First-principles data

At the DD-r2SCAN level, the Si_{As}-V_{Ga} complex in GaAs (total magnetization (μB): 0 for q = -2, 1 for q = -3) (remark: the pair isn't bound at some charges) shows a configuration coordinate displacement ΔQ for the -2/-3 transition of 2.15 amu^½ Å and a maximum atomic displacement between charge states -2 and -3 of 0.20 Å.